Relaxed structures from a DFT study of an adlayer of atomic Cl on Al-terminated Ni2Al3(10-11)

They can include metastable forms and reference structures, such as a clean host or a free molecule. Learned potentials proposed many of the starting structures, and made any amorphous part.

A slab (Al60ClNi30), relaxed in rev-vdW-DF2 with the first 50 atoms held:
91
Lattice="11.7163 0 0 -5.5533 10.3166 0 0 0 25" pbc="T T F"
Al 5.361 1.13 6
Al 1.908 3.193 6
Al -1.546 5.256 6
Al 6.716 7.32 6
Al 3.262 9.383 6
Al 2.685 0.572 6.107
Al 8.154 1.882 6.054
Al -0.769 2.635 6.107
Al 4.7 3.946 6.054
Al 7.493 4.698 6.107
Al 1.246 6.009 6.054
Al 4.039 6.762 6.107
Al -2.208 8.072 6.054
Al 0.585 8.825 6.107
Al 6.055 10.136 6.054
Ni 9.837 0.777 7.418
Ni 6.383 2.841 7.418
Ni 2.929 4.904 7.418
Ni -0.524 6.967 7.418
Ni -3.978 9.031 7.418
Ni 7.162 0.221 7.528
Ni 3.708 2.284 7.528
Ni 0.254 4.348 7.528
Ni -3.2 6.411 7.528
Ni 5.063 8.474 7.528
Al 2.598 0.427 8.839
Al -0.856 2.49 8.839
Al 7.407 4.553 8.839
Al 3.953 6.617 8.839
Al 0.499 8.68 8.839
Al 5.391 1.179 8.892
Al 8.184 1.932 8.946
Al 1.937 3.243 8.892
Al 4.73 3.995 8.946
Al -1.517 5.306 8.892
Al 1.276 6.059 8.946
Al 6.746 7.369 8.892
Al -2.178 8.122 8.946
Al 3.292 9.433 8.892
Al 6.085 10.185 8.946
Ni 7.074 0.074 10.257
Ni 3.62 2.138 10.257
Ni 0.166 4.201 10.257
Ni -3.287 6.264 10.257
Ni 4.975 8.328 10.257
Ni 0.945 1.582 10.366
Ni 9.207 3.645 10.366
Ni 5.753 5.708 10.366
Ni 2.299 7.771 10.366
Ni -1.155 9.835 10.366
Al 8.102 1.804 11.646
Al 1.203 5.926 11.646
Al -2.256 7.987 11.64
Al 6.003 10.052 11.64
Al 2.621 0.465 11.73
Al -0.85 2.504 11.705
Al 4.638 3.842 11.695
Al 7.417 4.562 11.704
Al 3.956 6.63 11.704
Al 0.508 8.692 11.705
Al 5.431 1.22 11.753
Al 1.954 3.297 11.753
Al -1.492 5.346 11.777
Al 6.77 7.411 11.757
Al 3.315 9.473 11.777
Ni 0.839 1.392 13.192
Ni 9.102 3.453 13.222
Ni 5.654 5.541 13.167
Ni 2.18 7.589 13.222
Ni -1.271 9.652 13.192
Ni 9.876 0.875 13.287
Ni 6.397 2.953 13.29
Ni 3.022 4.968 13.29
Ni -0.456 7.048 13.287
Ni -3.935 9.104 13.258
Al 5.226 1.202 14.427
Al 7.922 1.585 14.404
Al -0.664 2.745 14.438
Al 2.036 3.108 14.427
Al 1.095 5.663 14.404
Al -2.366 7.799 14.416
Al 0.632 8.97 14.438
Al 5.889 9.866 14.416
Al 2.676 0.556 14.521
Al 7.54 4.774 14.453
Al -1.555 5.244 14.483
Al 4.084 6.839 14.452
Al 6.706 7.303 14.45
Al 3.255 9.369 14.483
Al 4.67 3.894 14.716
Cl 4.938 4.34 16.854

A slab (Al60ClNi30), relaxed in rev-vdW-DF2 with the first 50 atoms held:
91
Lattice="11.7163 0 0 -5.5533 10.3166 0 0 0 25" pbc="T T F"
Al 5.361 1.13 6
Al 1.908 3.193 6
Al -1.546 5.256 6
Al 6.716 7.32 6
Al 3.262 9.383 6
Al 2.685 0.572 6.107
Al 8.154 1.882 6.054
Al -0.769 2.635 6.107
Al 4.7 3.946 6.054
Al 7.493 4.698 6.107
Al 1.246 6.009 6.054
Al 4.039 6.762 6.107
Al -2.208 8.072 6.054
Al 0.585 8.825 6.107
Al 6.055 10.136 6.054
Ni 9.837 0.777 7.418
Ni 6.383 2.841 7.418
Ni 2.929 4.904 7.418
Ni -0.524 6.967 7.418
Ni -3.978 9.031 7.418
Ni 7.162 0.221 7.528
Ni 3.708 2.284 7.528
Ni 0.254 4.348 7.528
Ni -3.2 6.411 7.528
Ni 5.063 8.474 7.528
Al 2.598 0.427 8.839
Al -0.856 2.49 8.839
Al 7.407 4.553 8.839
Al 3.953 6.617 8.839
Al 0.499 8.68 8.839
Al 5.391 1.179 8.892
Al 8.184 1.932 8.946
Al 1.937 3.243 8.892
Al 4.73 3.995 8.946
Al -1.517 5.306 8.892
Al 1.276 6.059 8.946
Al 6.746 7.369 8.892
Al -2.178 8.122 8.946
Al 3.292 9.433 8.892
Al 6.085 10.185 8.946
Ni 7.074 0.074 10.257
Ni 3.62 2.138 10.257
Ni 0.166 4.201 10.257
Ni -3.287 6.264 10.257
Ni 4.975 8.328 10.257
Ni 0.945 1.582 10.366
Ni 9.207 3.645 10.366
Ni 5.753 5.708 10.366
Ni 2.299 7.771 10.366
Ni -1.155 9.835 10.366
Al 8.11 1.797 11.639
Al 4.664 3.862 11.637
Al -2.264 8 11.637
Al 6 10.057 11.639
Al 2.604 0.453 11.72
Al 1.981 3.286 11.744
Al 7.426 4.571 11.72
Al -1.5 5.365 11.744
Al 1.195 5.922 11.652
Al 3.969 6.638 11.71
Al 0.509 8.705 11.71
Al 5.417 1.216 11.774
Al -0.827 2.539 11.755
Al 6.766 7.41 11.774
Al 3.314 9.469 11.754
Ni 9.876 0.843 13.22
Ni 0.803 1.401 13.234
Ni 9.116 3.436 13.232
Ni 5.646 5.511 13.219
Ni 2.188 7.585 13.208
Ni -1.278 9.647 13.219
Ni 6.43 2.921 13.277
Ni 2.98 4.992 13.251
Ni -0.471 7.053 13.251
Ni -3.929 9.11 13.277
Al 7.987 1.591 14.415
Al 1.819 3.217 14.419
Al 4.495 3.635 14.4
Al -1.484 5.191 14.419
Al -2.383 7.744 14.4
Al 5.876 9.849 14.413
Al 2.712 0.673 14.463
Al 5.348 1.104 14.482
Al 7.569 4.769 14.463
Al 1.102 5.767 14.453
Al 4.08 6.825 14.464
Al 6.7 7.295 14.482
Al 0.621 8.889 14.464
Al 3.25 9.365 14.452
Al -0.831 2.532 14.674
Cl -1.07 2.152 16.826

A slab (Al60Cl5Ni30), relaxed in rev-vdW-DF2 with the first 50 atoms held:
95
Lattice="11.7163 0 0 -5.5533 10.3166 0 0 0 25" pbc="T T F"
Al 5.361 1.13 6
Al 1.908 3.193 6
Al -1.546 5.256 6
Al 6.716 7.32 6
Al 3.262 9.383 6
Al 2.685 0.572 6.107
Al 8.154 1.882 6.054
Al -0.769 2.635 6.107
Al 4.7 3.946 6.054
Al 7.493 4.698 6.107
Al 1.246 6.009 6.054
Al 4.039 6.762 6.107
Al -2.208 8.072 6.054
Al 0.585 8.825 6.107
Al 6.055 10.136 6.054
Ni 9.837 0.777 7.418
Ni 6.383 2.841 7.418
Ni 2.929 4.904 7.418
Ni -0.524 6.967 7.418
Ni -3.978 9.031 7.418
Ni 7.162 0.221 7.528
Ni 3.708 2.284 7.528
Ni 0.254 4.348 7.528
Ni -3.2 6.411 7.528
Ni 5.063 8.474 7.528
Al 2.598 0.427 8.839
Al -0.856 2.49 8.839
Al 7.407 4.553 8.839
Al 3.953 6.617 8.839
Al 0.499 8.68 8.839
Al 5.391 1.179 8.892
Al 8.184 1.932 8.946
Al 1.937 3.243 8.892
Al 4.73 3.995 8.946
Al -1.517 5.306 8.892
Al 1.276 6.059 8.946
Al 6.746 7.369 8.892
Al -2.178 8.122 8.946
Al 3.292 9.433 8.892
Al 6.085 10.185 8.946
Ni 7.074 0.074 10.257
Ni 3.62 2.138 10.257
Ni 0.166 4.201 10.257
Ni -3.287 6.264 10.257
Ni 4.975 8.328 10.257
Ni 0.945 1.582 10.366
Ni 9.207 3.645 10.366
Ni 5.753 5.708 10.366
Ni 2.299 7.771 10.366
Ni -1.155 9.835 10.366
Al 2.614 0.469 11.73
Al 5.432 1.235 11.73
Al 8.112 1.791 11.684
Al -0.84 2.532 11.73
Al 1.978 3.299 11.73
Al 4.658 3.854 11.684
Al 7.422 4.595 11.73
Al -1.476 5.362 11.73
Al 1.204 5.918 11.684
Al 3.968 6.658 11.73
Al 6.787 7.425 11.73
Al -2.25 7.981 11.684
Al 0.514 8.722 11.73
Al 3.333 9.488 11.73
Al 6.013 10.044 11.684
Ni 9.917 0.861 13.234
Ni 0.831 1.431 13.178
Ni 6.464 2.924 13.235
Ni 9.094 3.495 13.178
Ni 3.01 4.987 13.234
Ni 5.64 5.558 13.178
Ni -0.444 7.051 13.234
Ni 2.186 7.621 13.178
Ni -3.898 9.114 13.234
Ni -1.268 9.684 13.178
Al 5.364 1.15 14.383
Al 1.911 3.213 14.383
Al -1.544 5.277 14.383
Al 6.718 7.34 14.383
Al 3.264 9.404 14.383
Al 2.639 0.599 14.587
Al 8.11 1.719 14.601
Al -0.814 2.663 14.587
Al 4.656 3.782 14.601
Al 7.448 4.726 14.586
Al 1.202 5.845 14.6
Al 3.994 6.79 14.587
Al -2.253 7.908 14.6
Al 0.54 8.852 14.587
Al 6.01 9.971 14.601
Cl 1.221 0.172 16.53
Cl 9.483 2.237 16.53
Cl 6.029 4.298 16.53
Cl 2.576 6.361 16.53
Cl -0.878 8.425 16.53

A slab (Al60Cl5Ni30), relaxed in rev-vdW-DF2 with the first 50 atoms held:
95
Lattice="11.7163 0 0 -5.5533 10.3166 0 0 0 25" pbc="T T F"
Al 5.361 1.13 6
Al 1.908 3.193 6
Al -1.546 5.256 6
Al 6.716 7.32 6
Al 3.262 9.383 6
Al 2.685 0.572 6.107
Al 8.154 1.882 6.054
Al -0.769 2.635 6.107
Al 4.7 3.946 6.054
Al 7.493 4.698 6.107
Al 1.246 6.009 6.054
Al 4.039 6.762 6.107
Al -2.208 8.072 6.054
Al 0.585 8.825 6.107
Al 6.055 10.136 6.054
Ni 9.837 0.777 7.418
Ni 6.383 2.841 7.418
Ni 2.929 4.904 7.418
Ni -0.524 6.967 7.418
Ni -3.978 9.031 7.418
Ni 7.162 0.221 7.528
Ni 3.708 2.284 7.528
Ni 0.254 4.348 7.528
Ni -3.2 6.411 7.528
Ni 5.063 8.474 7.528
Al 2.598 0.427 8.839
Al -0.856 2.49 8.839
Al 7.407 4.553 8.839
Al 3.953 6.617 8.839
Al 0.499 8.68 8.839
Al 5.391 1.179 8.892
Al 8.184 1.932 8.946
Al 1.937 3.243 8.892
Al 4.73 3.995 8.946
Al -1.517 5.306 8.892
Al 1.276 6.059 8.946
Al 6.746 7.369 8.892
Al -2.178 8.122 8.946
Al 3.292 9.433 8.892
Al 6.085 10.185 8.946
Ni 7.074 0.074 10.257
Ni 3.62 2.138 10.257
Ni 0.166 4.201 10.257
Ni -3.287 6.264 10.257
Ni 4.975 8.328 10.257
Ni 0.945 1.582 10.366
Ni 9.207 3.645 10.366
Ni 5.753 5.708 10.366
Ni 2.299 7.771 10.366
Ni -1.155 9.835 10.366
Al 8.119 1.815 11.636
Al 1.205 5.935 11.648
Al -2.25 7.996 11.639
Al 6.017 10.068 11.642
Al 5.442 1.238 11.698
Al 1.969 3.308 11.734
Al 4.646 3.86 11.677
Al 7.441 4.607 11.744
Al -1.49 5.357 11.745
Al 6.78 7.428 11.714
Al 3.332 9.495 11.715
Al 2.638 0.496 11.769
Al -0.816 2.557 11.771
Al 3.978 6.678 11.758
Al 0.531 8.738 11.763
Ni 9.892 0.873 13.197
Ni 6.43 2.931 13.165
Ni 3.019 4.981 13.244
Ni 5.639 5.542 13.191
Ni -0.476 7.043 13.211
Ni 2.169 7.581 13.234
Ni -3.928 9.109 13.188
Ni -1.277 9.643 13.226
Ni 0.843 1.39 13.257
Ni 9.09 3.445 13.27
Al 5.265 1.176 14.333
Al 7.944 1.577 14.399
Al 2.04 3.13 14.389
Al -1.57 5.245 14.418
Al 1.079 5.68 14.428
Al 6.704 7.316 14.367
Al -2.368 7.805 14.437
Al 3.24 9.386 14.368
Al 5.878 9.848 14.427
Al 4.686 3.786 14.628
Al 7.443 4.67 14.602
Al 3.983 6.737 14.643
Al 0.534 8.781 14.647
Al 2.617 0.444 14.687
Al -0.775 2.579 14.659
Cl 6.204 4.174 16.526
Cl 2.332 0.004 16.793
Cl -1.071 2.24 16.783
Cl 3.622 6.582 16.778
Cl 0.23 8.494 16.771

A slab (Al60Cl5Ni30), relaxed in rev-vdW-DF2 with the first 50 atoms held:
95
Lattice="11.7163 0 0 -5.5533 10.3166 0 0 0 25" pbc="T T F"
Al 5.361 1.13 6
Al 1.908 3.193 6
Al -1.546 5.256 6
Al 6.716 7.32 6
Al 3.262 9.383 6
Al 2.685 0.572 6.107
Al 8.154 1.882 6.054
Al -0.769 2.635 6.107
Al 4.7 3.946 6.054
Al 7.493 4.698 6.107
Al 1.246 6.009 6.054
Al 4.039 6.762 6.107
Al -2.208 8.072 6.054
Al 0.585 8.825 6.107
Al 6.055 10.136 6.054
Ni 9.837 0.777 7.418
Ni 6.383 2.841 7.418
Ni 2.929 4.904 7.418
Ni -0.524 6.967 7.418
Ni -3.978 9.031 7.418
Ni 7.162 0.221 7.528
Ni 3.708 2.284 7.528
Ni 0.254 4.348 7.528
Ni -3.2 6.411 7.528
Ni 5.063 8.474 7.528
Al 2.598 0.427 8.839
Al -0.856 2.49 8.839
Al 7.407 4.553 8.839
Al 3.953 6.617 8.839
Al 0.499 8.68 8.839
Al 5.391 1.179 8.892
Al 8.184 1.932 8.946
Al 1.937 3.243 8.892
Al 4.73 3.995 8.946
Al -1.517 5.306 8.892
Al 1.276 6.059 8.946
Al 6.746 7.369 8.892
Al -2.178 8.122 8.946
Al 3.292 9.433 8.892
Al 6.085 10.185 8.946
Ni 7.074 0.074 10.257
Ni 3.62 2.138 10.257
Ni 0.166 4.201 10.257
Ni -3.287 6.264 10.257
Ni 4.975 8.328 10.257
Ni 0.945 1.582 10.366
Ni 9.207 3.645 10.366
Ni 5.753 5.708 10.366
Ni 2.299 7.771 10.366
Ni -1.155 9.835 10.366
Al 4.667 3.874 11.646
Al 2.614 0.465 11.725
Al 5.42 1.238 11.748
Al 8.107 1.794 11.687
Al -0.843 2.535 11.732
Al 1.982 3.293 11.72
Al -1.47 5.366 11.713
Al 1.202 5.923 11.671
Al 3.984 6.666 11.744
Al 6.788 7.425 11.729
Al -2.246 7.982 11.684
Al 0.521 8.733 11.735
Al 3.33 9.49 11.727
Al 6.01 10.041 11.68
Al 7.427 4.61 11.76
Ni 9.917 0.85 13.222
Ni 0.823 1.427 13.166
Ni 9.089 3.493 13.19
Ni 2.975 4.992 13.196
Ni 5.633 5.528 13.249
Ni -0.437 7.056 13.215
Ni 2.195 7.614 13.181
Ni -3.895 9.117 13.224
Ni -1.269 9.679 13.195
Ni 6.466 2.918 13.263
Al 5.426 1.106 14.416
Al 1.804 3.246 14.367
Al 4.509 3.643 14.414
Al -1.529 5.279 14.353
Al 6.716 7.342 14.381
Al 3.29 9.381 14.381
Al 2.656 0.632 14.563
Al 8.132 1.703 14.613
Al -0.84 2.636 14.595
Al 1.194 5.86 14.595
Al 3.99 6.746 14.608
Al -2.265 7.878 14.599
Al 0.54 8.822 14.601
Al 6.024 9.972 14.598
Al 7.454 4.687 14.652
Cl 1.282 0.198 16.51
Cl 9.596 2.158 16.533
Cl 2.584 6.33 16.532
Cl -0.85 8.395 16.529
Cl 6.939 4.548 16.777

A slab (Al60Cl5Ni30), relaxed in rev-vdW-DF2 with the first 50 atoms held:
95
Lattice="11.7163 0 0 -5.5533 10.3166 0 0 0 25" pbc="T T F"
Al 5.361 1.13 6
Al 1.908 3.193 6
Al -1.546 5.256 6
Al 6.716 7.32 6
Al 3.262 9.383 6
Al 2.685 0.572 6.107
Al 8.154 1.882 6.054
Al -0.769 2.635 6.107
Al 4.7 3.946 6.054
Al 7.493 4.698 6.107
Al 1.246 6.009 6.054
Al 4.039 6.762 6.107
Al -2.208 8.072 6.054
Al 0.585 8.825 6.107
Al 6.055 10.136 6.054
Ni 9.837 0.777 7.418
Ni 6.383 2.841 7.418
Ni 2.929 4.904 7.418
Ni -0.524 6.967 7.418
Ni -3.978 9.031 7.418
Ni 7.162 0.221 7.528
Ni 3.708 2.284 7.528
Ni 0.254 4.348 7.528
Ni -3.2 6.411 7.528
Ni 5.063 8.474 7.528
Al 2.598 0.427 8.839
Al -0.856 2.49 8.839
Al 7.407 4.553 8.839
Al 3.953 6.617 8.839
Al 0.499 8.68 8.839
Al 5.391 1.179 8.892
Al 8.184 1.932 8.946
Al 1.937 3.243 8.892
Al 4.73 3.995 8.946
Al -1.517 5.306 8.892
Al 1.276 6.059 8.946
Al 6.746 7.369 8.892
Al -2.178 8.122 8.946
Al 3.292 9.433 8.892
Al 6.085 10.185 8.946
Ni 7.074 0.074 10.257
Ni 3.62 2.138 10.257
Ni 0.166 4.201 10.257
Ni -3.287 6.264 10.257
Ni 4.975 8.328 10.257
Ni 0.945 1.582 10.366
Ni 9.207 3.645 10.366
Ni 5.753 5.708 10.366
Ni 2.299 7.771 10.366
Ni -1.155 9.835 10.366
Al 1.204 5.933 11.645
Al -2.248 8.001 11.642
Al 6.026 10.071 11.64
Al 5.434 1.242 11.711
Al 8.106 1.794 11.671
Al -0.819 2.541 11.744
Al 4.65 3.854 11.689
Al 7.424 4.602 11.73
Al -1.489 5.358 11.734
Al 6.783 7.429 11.716
Al 3.347 9.489 11.699
Al 2.637 0.497 11.774
Al 1.962 3.3 11.759
Al 3.971 6.667 11.755
Al 0.532 8.741 11.765
Ni 9.889 0.878 13.175
Ni 6.47 2.921 13.201
Ni 9.093 3.481 13.18
Ni 5.628 5.546 13.191
Ni -0.481 7.037 13.204
Ni 2.166 7.586 13.223
Ni -3.923 9.12 13.198
Ni -1.259 9.649 13.236
Ni 0.839 1.387 13.289
Ni 3.015 4.976 13.264
Al 3.146 9.45 14.332
Al 5.425 1.115 14.352
Al 2.004 3.143 14.43
Al -1.582 5.255 14.4
Al 1.081 5.703 14.426
Al 6.704 7.324 14.367
Al -2.366 7.814 14.439
Al 5.838 9.825 14.4
Al 8.113 1.729 14.603
Al -0.797 2.639 14.597
Al 4.685 3.744 14.623
Al 7.438 4.702 14.585
Al 3.988 6.775 14.63
Al 2.667 0.478 14.681
Al 0.513 8.725 14.674
Cl 9.557 2.205 16.516
Cl 6.199 4.211 16.522
Cl 2.35 0.086 16.797
Cl 3.642 6.675 16.771
Cl 0.141 8.359 16.783

A slab (Al60Cl7Ni30), relaxed in rev-vdW-DF2 with the first 50 atoms held:
97
Lattice="11.7163 0 0 -5.5533 10.3166 0 0 0 25" pbc="T T F"
Al 5.361 1.13 6
Al 1.908 3.193 6
Al -1.546 5.256 6
Al 6.716 7.32 6
Al 3.262 9.383 6
Al 2.685 0.572 6.107
Al 8.154 1.882 6.054
Al -0.769 2.635 6.107
Al 4.7 3.946 6.054
Al 7.493 4.698 6.107
Al 1.246 6.009 6.054
Al 4.039 6.762 6.107
Al -2.208 8.072 6.054
Al 0.585 8.825 6.107
Al 6.055 10.136 6.054
Ni 9.837 0.777 7.418
Ni 6.383 2.841 7.418
Ni 2.929 4.904 7.418
Ni -0.524 6.967 7.418
Ni -3.978 9.031 7.418
Ni 7.162 0.221 7.528
Ni 3.708 2.284 7.528
Ni 0.254 4.348 7.528
Ni -3.2 6.411 7.528
Ni 5.063 8.474 7.528
Al 2.598 0.427 8.839
Al -0.856 2.49 8.839
Al 7.407 4.553 8.839
Al 3.953 6.617 8.839
Al 0.499 8.68 8.839
Al 5.391 1.179 8.892
Al 8.184 1.932 8.946
Al 1.937 3.243 8.892
Al 4.73 3.995 8.946
Al -1.517 5.306 8.892
Al 1.276 6.059 8.946
Al 6.746 7.369 8.892
Al -2.178 8.122 8.946
Al 3.292 9.433 8.892
Al 6.085 10.185 8.946
Ni 7.074 0.074 10.257
Ni 3.62 2.138 10.257
Ni 0.166 4.201 10.257
Ni -3.287 6.264 10.257
Ni 4.975 8.328 10.257
Ni 0.945 1.582 10.366
Ni 9.207 3.645 10.366
Ni 5.753 5.708 10.366
Ni 2.299 7.771 10.366
Ni -1.155 9.835 10.366
Al 2.622 0.476 11.732
Al 5.446 1.237 11.741
Al 8.113 1.779 11.683
Al -0.847 2.5 11.699
Al 1.968 3.315 11.704
Al 4.633 3.855 11.7
Al 7.402 4.556 11.681
Al -1.497 5.388 11.717
Al 1.179 5.925 11.701
Al 3.971 6.652 11.725
Al 6.812 7.446 11.668
Al -2.248 7.998 11.693
Al 0.513 8.694 11.72
Al 6 10.037 11.682
Al 3.307 9.483 11.757
Ni 0.832 1.437 13.138
Ni 9.118 3.527 13.088
Ni 5.672 5.57 13.14
Ni 9.902 0.837 13.247
Ni 2.962 5.013 13.238
Ni 2.21 7.603 13.211
Ni -3.894 9.136 13.244
Ni -1.231 9.716 13.198
Ni -0.496 7.046 13.286
Ni 6.435 2.913 13.367
Al 1.896 3.218 14.334
Al 6.601 7.449 14.279
Al 5.147 1.268 14.4
Al 7.501 4.738 14.415
Al -1.462 5.213 14.402
Al 3.461 9.268 14.433
Al -0.79 2.664 14.544
Al 0.566 8.797 14.501
Al 2.578 0.596 14.633
Al 8.2 1.835 14.58
Al 4.585 3.902 14.632
Al 4.045 6.659 14.627
Al -2.248 8.026 14.641
Al 6.045 10.073 14.628
Al 1.171 5.894 14.684
Cl 1.746 9.756 16.24
Cl 8.521 5.399 16.319
Cl 9.504 2.171 16.51
Cl 1.078 0.305 16.563
Cl 4.585 5.224 16.558
Cl -1.695 8.483 16.719
Cl 1.26 6.21 16.836

A slab (Al60Cl7Ni30), relaxed in rev-vdW-DF2 with the first 50 atoms held:
97
Lattice="11.7163 0 0 -5.5533 10.3166 0 0 0 25" pbc="T T F"
Al 5.361 1.13 6
Al 1.908 3.193 6
Al -1.546 5.256 6
Al 6.716 7.32 6
Al 3.262 9.383 6
Al 2.685 0.572 6.107
Al 8.154 1.882 6.054
Al -0.769 2.635 6.107
Al 4.7 3.946 6.054
Al 7.493 4.698 6.107
Al 1.246 6.009 6.054
Al 4.039 6.762 6.107
Al -2.208 8.072 6.054
Al 0.585 8.825 6.107
Al 6.055 10.136 6.054
Ni 9.837 0.777 7.418
Ni 6.383 2.841 7.418
Ni 2.929 4.904 7.418
Ni -0.524 6.967 7.418
Ni -3.978 9.031 7.418
Ni 7.162 0.221 7.528
Ni 3.708 2.284 7.528
Ni 0.254 4.348 7.528
Ni -3.2 6.411 7.528
Ni 5.063 8.474 7.528
Al 2.598 0.427 8.839
Al -0.856 2.49 8.839
Al 7.407 4.553 8.839
Al 3.953 6.617 8.839
Al 0.499 8.68 8.839
Al 5.391 1.179 8.892
Al 8.184 1.932 8.946
Al 1.937 3.243 8.892
Al 4.73 3.995 8.946
Al -1.517 5.306 8.892
Al 1.276 6.059 8.946
Al 6.746 7.369 8.892
Al -2.178 8.122 8.946
Al 3.292 9.433 8.892
Al 6.085 10.185 8.946
Ni 7.074 0.074 10.257
Ni 3.62 2.138 10.257
Ni 0.166 4.201 10.257
Ni -3.287 6.264 10.257
Ni 4.975 8.328 10.257
Ni 0.945 1.582 10.366
Ni 9.207 3.645 10.366
Ni 5.753 5.708 10.366
Ni 2.299 7.771 10.366
Ni -1.155 9.835 10.366
Al 2.617 0.469 11.72
Al 8.104 1.784 11.679
Al -0.842 2.505 11.696
Al 1.972 3.316 11.706
Al 4.638 3.85 11.699
Al 7.401 4.553 11.687
Al -1.495 5.386 11.72
Al 1.182 5.928 11.711
Al 3.973 6.662 11.74
Al 6.811 7.44 11.671
Al -2.251 7.994 11.69
Al 0.51 8.69 11.716
Al 3.323 9.498 11.711
Al 6.01 10.033 11.681
Al 5.442 1.218 11.782
Ni 0.846 1.449 13.132
Ni 9.122 3.521 13.088
Ni 5.668 5.555 13.144
Ni 9.922 0.841 13.235
Ni 2.216 7.608 13.24
Ni -3.898 9.136 13.234
Ni -1.235 9.709 13.177
Ni 2.959 5.012 13.251
Ni -0.506 7.05 13.295
Ni 6.434 2.885 13.363
Al 1.862 3.241 14.343
Al 6.562 7.464 14.274
Al 3.565 9.228 14.331
Al 7.478 4.702 14.423
Al -1.476 5.214 14.411
Al 5.207 1.21 14.494
Al -0.797 2.665 14.546
Al 0.59 8.806 14.483
Al 2.613 0.616 14.604
Al 8.208 1.805 14.567
Al 4.58 3.848 14.622
Al -2.257 8.048 14.643
Al 6.089 10.1 14.635
Al 1.157 5.909 14.7
Al 4.045 6.613 14.664
Cl 0.926 10.286 16.247
Cl 8.505 5.358 16.311
Cl 9.466 2.132 16.51
Cl 1.049 0.364 16.564
Cl 4.564 5.184 16.567
Cl 1.285 6.446 16.817
Cl -1.94 8.42 16.763

A slab (Al60Cl10Ni30), relaxed in rev-vdW-DF2 with the first 50 atoms held:
100
Lattice="11.7163 0 0 -5.5533 10.3166 0 0 0 25" pbc="T T F"
Al 5.361 1.13 6
Al 1.908 3.193 6
Al -1.546 5.256 6
Al 6.716 7.32 6
Al 3.262 9.383 6
Al 2.685 0.572 6.107
Al 8.154 1.882 6.054
Al -0.769 2.635 6.107
Al 4.7 3.946 6.054
Al 7.493 4.698 6.107
Al 1.246 6.009 6.054
Al 4.039 6.762 6.107
Al -2.208 8.072 6.054
Al 0.585 8.825 6.107
Al 6.055 10.136 6.054
Ni 9.837 0.777 7.418
Ni 6.383 2.841 7.418
Ni 2.929 4.904 7.418
Ni -0.524 6.967 7.418
Ni -3.978 9.031 7.418
Ni 7.162 0.221 7.528
Ni 3.708 2.284 7.528
Ni 0.254 4.348 7.528
Ni -3.2 6.411 7.528
Ni 5.063 8.474 7.528
Al 2.598 0.427 8.839
Al -0.856 2.49 8.839
Al 7.407 4.553 8.839
Al 3.953 6.617 8.839
Al 0.499 8.68 8.839
Al 5.391 1.179 8.892
Al 8.184 1.932 8.946
Al 1.937 3.243 8.892
Al 4.73 3.995 8.946
Al -1.517 5.306 8.892
Al 1.276 6.059 8.946
Al 6.746 7.369 8.892
Al -2.178 8.122 8.946
Al 3.292 9.433 8.892
Al 6.085 10.185 8.946
Ni 7.074 0.074 10.257
Ni 3.62 2.138 10.257
Ni 0.166 4.201 10.257
Ni -3.287 6.264 10.257
Ni 4.975 8.328 10.257
Ni 0.945 1.582 10.366
Ni 9.207 3.645 10.366
Ni 5.753 5.708 10.366
Ni 2.299 7.771 10.366
Ni -1.155 9.835 10.366
Al -1.464 5.391 11.634
Al 2.618 0.443 11.705
Al 5.428 1.248 11.742
Al 8.096 1.785 11.728
Al -0.848 2.494 11.717
Al 1.958 3.312 11.705
Al 4.638 3.853 11.699
Al 7.41 4.566 11.72
Al 1.202 5.923 11.662
Al 3.959 6.643 11.701
Al 6.792 7.425 11.708
Al -2.265 7.991 11.667
Al 0.527 8.726 11.692
Al 6 10.037 11.702
Al 3.334 9.496 11.751
Ni 0.882 1.433 13.14
Ni 5.65 5.584 13.145
Ni -0.466 7.061 13.147
Ni 2.212 7.659 13.141
Ni -1.213 9.701 13.144
Ni 9.129 3.511 13.162
Ni 2.943 4.976 13.235
Ni -3.929 9.084 13.255
Ni 9.875 0.838 13.379
Ni 6.423 2.907 13.369
Al -1.536 5.314 14.239
Al 5.324 1.147 14.441
Al 1.933 3.193 14.386
Al 6.739 7.32 14.392
Al 2.645 0.478 14.522
Al -0.742 2.651 14.495
Al 7.486 4.719 14.512
Al 3.966 6.661 14.507
Al 0.492 8.675 14.524
Al 3.27 9.367 14.459
Al 4.634 3.922 14.644
Al 1.151 5.91 14.559
Al -2.245 7.946 14.566
Al 8.182 1.934 14.727
Al 6.074 10.09 14.655
Cl 1.326 9.925 16.22
Cl 4.135 8.013 16.323
Cl 3.82 1.152 16.362
Cl 0.5 3.144 16.361
Cl 7.307 6.048 16.384
Cl 4.423 4.443 16.748
Cl 1.202 6.423 16.672
Cl -1.767 8.161 16.678
Cl 8.497 2.497 16.814
Cl -5.061 10.166 16.755
